## PdTeO3 in P2_1/m, sheet, 1L
r2SCAN+rVV10 results
mh* (harmonic average over directions): 1.692 mₑ

## gallium iron nitride GaFe3N4 in P-43m
AM05 results
computed band gap: 0.0 eV

## La5Cu4Zn intermetallic in P4/mmm, (110) surface, 10.2 Å thick film
HSE06 results
computed band gap: 0.0 eV

## Ti2TaMo3 intermetallic, (110) film, around 9 angstroms thick, outermost titanium swapped out for tungsten
PBEsol results
work function φ: 4.7 eV

## AuCu4 in Immm
PBEsol results
DOS within ~0.2 eV of EF: 0.293 states/eV per atom
polycrystalline shear modulus in the Voigt-Reuss-Hill approximation: 51.82 GPa
aggregate Young's modulus Y (VRH): 141.0 GPa
Poisson's ratio νH in the Hill approximation: 0.361
polycrystalline longitudinal sound velocity: 4.464 km s⁻¹
isotropic aggregate VS: 2.084 km s⁻¹

## La6In2CO in Fm-3m, chlorine replacing carbon (Cl_C), sublattice concentration 1/4
r2SCAN+SOC results
remark: doubtful
substitutional energy: -1.9 eV

## barium calcium magnesium germanide Ba2CaMgGe2 in Pmc2_1
HSE06 results
average distance d_avg from Mg to the 4 nearest atoms: 3.012 Å

## L12 CrPt3 in Pm-3m
PBEsol+DMFT results
max. long-lived d moment (PM state): 3.506 Bohr magnetons
maximum short-time (τ = 0) d-shell moment: 3.755 Bohr magnetons

## Mg3Y3Pd2Au intermetallic, (10-10) film, around 13 Å in thickness, indices relative to the ordered structure's axes, outermost Y exchanged for Sc
HSE06 results
computed band gap: 0.0 eV

## Nb2Cr in I4/mmm
HSE06 results
DOS within ~0.4 eV of EF: 0.785 states/eV per atom

## cobalt palladium silicide Co2PdSi2 in P4/mbm, (100) surface, 9.9 Å thick film
vdW-DF-C09 results
DOS within ~0.2 eV of EF: 0.688 states/eV per atom

## LaYRuPd in F-43m
vdW-DF3-opt1 results
DOS within ~0.2 eV of EF: 0.593 states/eV per atom
average electron speed at the Fermi level: 3.521 10⁵ m/s

## hafnium tantalum nickel silicide HfTaNiSi2 in C2/m, (010) surface, 3.8 Å thick film
LDA results
DOS within ~0.2 eV of EF: 0.580 states/eV per atom

## In5Ga2P3As4 in Cm, neutral arsenic vacancy defect (v_As) (site 2 of 4), periodic cell with 42 atoms
r2SCAN+D3(BJ)-ATM results
remark: doubtful: the moment doesn't fit the electron count, so bands are partly filled on this k-mesh
total spin magnetic moment of the cell: 0.556 Bohr magnetons
max. atomic spin moment ms: 0.056 Bohr magnetons

## Pt4NiCu4 intermetallic, (001) film, around 7 Å in thickness, indices relative to the ordered structure's axes, outermost Cu exchanged for Li
LDA (VWN) results
computed band gap: 0.0 eV

## cesium lead fluoride Cs2PbF6 in P-3m1, (11-20) surface, 9.6 Å thick film
HSEsol results
computed lowest direct band-gap energy E_dir: 5.559 eV